Computed values

At the rev-vdW-DF2 level, Al(Me-amd)(CH3)2(ads) → Al(CH3)2(ads) + Me-amd(ads) on Al-terminated Ni2Al3(10-11) (Me-amd: N,N'-dimethylacetamidinate) shows a length of the breaking Al-N bond in the transition state of 2.34 Å, a modulus of the imaginary harmonic frequency of the transition structure on a rigid slab of 31 1/cm, a net Bader charge on the adsorbate in the activated complex of -0.91 e and a zero-point energy contribution to the forward activation barrier of 0.01 eV. At the rev-vdW-DF2 level, the reaction Al(N(CH3)2)(MeCp)* → Al(MeCp)* + N(CH3)2* on Al-terminated D023-ZrAl3(110) shows a length of the breaking Al-N bond in the transition state of 3.12 Å, a modulus of the imaginary harmonic frequency of the transition structure on a rigid slab of 31 1/cm, a net Bader charge on the adsorbate in the activated complex of -0.76 e and a zero-point energy contribution to the forward activation barrier of -0.02 eV.